Simulation summary

With HSE, we obtain for the (001) Ba2YMoO6 surface (P-1, no. 2) (O termination above 2 Ba, from the bulk band edges) an electron affinity χ of 1.24 eV.

With HSE, we obtain for the (001) C4H6MnO6 surface (P2_12_12_1, no. 19) (H (out of H3O2) termination above H2O2 (out of H3O2) and MnO, from the bulk band edges) an electron affinity χ of 0.88 eV.

With HSE, we obtain for the (110) α-SnWO4 surface (O termination above O, O, W and O, from the bulk band edges) an electron affinity χ of 4.17 eV.

With HSE, we obtain for the (001) surface of Ba2GdNbO6 (I4/m) (ending in GdNbO4 over O, from the bulk band edges) an electron affinity χ of 1.53 eV.

Calculations on the (331) cubic K2SiF6 surface (2 F termination above KF, from the bulk band edges) with r²SCAN yield an electron affinity χ of 0.35 eV.

With r²SCAN, we obtain for the (10-10) La4Ge3S12 surface (R3c, no. 161) (Ge termination above LaS, from the bulk band edges) an electron affinity χ of 3.10 eV.

Calculations on the (1-10) surface of Cu2ZnSnSe3S (P1) (ending in CuSnSeS over ZnSe, from the bulk band edges) with HSE yield an electron affinity χ of 4.56 eV.

Calculations on the (021) La3SbSe6 surface (Cmc2_1, no. 36) (2 Se termination above La, from the bulk band edges) with HSE yield an electron affinity χ of 4.02 eV.

With HSE, we obtain for the (100) AlCrSbO6 surface (P4_2nm, no. 102) (3 O termination above AlCrSb, from the bulk band edges) an electron affinity χ of 6.80 eV.

With HSE, we obtain for the (101) surface of Nb2RuPtSn2 (I-42d) (ending in NbSn over Pt, NbSn and Ru, from the bulk band edges) an electron affinity χ of 3.63 eV.

With r²SCAN, we obtain for the (001) surface of CaCuP2O7 (P21/c) (ending in O over Ca, from the bulk band edges) an electron affinity χ of 5.20 eV.

Calculations on the (110) surface of Ca5TeSe4 (I4/m) (ending in half a plane of CaTe over CaSe, from the bulk band edges) with r2SCAN+rVV10 yield an electron affinity χ of 2.90 eV.

With HSE, we obtain for the (310) surface of Na2CuAs (Cmcm) (ending in As over Na, from the bulk band edges) an electron affinity χ of 2.53 eV.

Calculations on the (100) SrRuO3 surface (Cm, no. 8) (Ru termination above Sr, from the bulk band edges) with HSE yield an electron affinity χ of 3.84 eV.

With r2SCAN+U, we obtain for the (010) SrFe3(P2O7)2 surface (P2_1/c, no. 14) (O (out of FeO2) termination above O, P, O, FeO (out of FeO2) and O, from the bulk band edges) an electron affinity χ of 3.91 eV.

Calculations on the (10-10) surface of Ho3CuSiS7 (P63) (ending in S over S and Ho, from the bulk band edges) with HSE (remark: 4f levels left out) yield an electron affinity χ of 3.56 eV.

Calculations on the (100) Ba3Si4 surface (P4_2/mnm, no. 136) (Si termination above 3 Si, Ba and 4 Ba, from the bulk band edges) with HSE yield an electron affinity χ of 3.64 eV.

Calculations on the (11-20) ordered CdTe0.75Se0.25 surface (R3m, no. 160) (Cd4Te3Se termination above Cd4Te3Se, from the bulk band edges) with HSE yield an electron affinity χ of 4.52 eV.

With HSE, we obtain for the (112) DyPS4 surface (I4_1/acd, no. 142) (S termination above half a layer of S and S, from the bulk band edges) (remark: 4f levels left out) an electron affinity χ of 4.06 eV.

With HSE, we obtain for the (001) Lu6Ge4O17 surface (P2/c, no. 13) (Lu termination above O and O, from the bulk band edges) an electron affinity χ of 1.00 eV.

Calculations on the (10-10) surface of La3NiInS7 (P63) (ending in half a plane of Ni over S, from the bulk band edges) with r²SCAN yield an electron affinity χ of 4.15 eV.

Calculations on the (010) Y6RuI10 surface (P-1, no. 2) (I termination above I and YI, from the bulk band edges) with HSE yield an electron affinity χ of 3.58 eV.

Calculations on the (100) surface of Ca3AlSb3 (Pnma) (ending in Sb over Ca, from the bulk band edges) with r2SCAN+rVV10 yield an electron affinity χ of 3.09 eV.

Calculations on the (001) IrP3O9 surface (P-1, no. 2) (half a layer of Ir termination above O, from the bulk band edges) with HSE yield an electron affinity χ of 2.58 eV.

Calculations on the (20-1) Na(CH4ON2)Cl·H2O surface (C2, no. 5) (H termination above HCl, from the bulk band edges) with r2SCAN+rVV10 yield an electron affinity χ of 1.51 eV.

Calculations on the (11-1) facet of Lu2O2(O2) (C2/m, no. 12) (O termination above O and Lu, from the bulk band edges) with r²SCAN yield an electron affinity χ of 1.58 eV.

With r²SCAN, we obtain for the (001) surface of Ag4MnSb2S6 (P21/c) (ending in S over Sb, from the bulk band edges) an electron affinity χ of 4.26 eV.

With r²SCAN, we obtain for the (010) InS surface (Pnnm, no. 58) (S termination above In, from the bulk band edges) an electron affinity χ of 5.01 eV.

Calculations on the (10-1) SrRhF6 surface (P-1, no. 2) (F termination above F, F and SrRh, from the bulk band edges) with r²SCAN yield an electron affinity χ of 7.58 eV.

Calculations on the (110) surface of EuAl3(BO3)4 (C2) (ending in O over O and Al, from the bulk band edges) with r²SCAN yield an electron affinity χ of 7.00 eV.

With r²SCAN, we obtain for the (010) surface of Ag2Mg2SeO6 (C2/m) (ending in AgMg over 2 O, from the bulk band edges) an electron affinity χ of 3.01 eV.

Calculations on the (010) surface of LuBiO4 (C2/c) (ending in 2 O over Lu, from the bulk band edges) with HSE yield an electron affinity χ of 6.59 eV.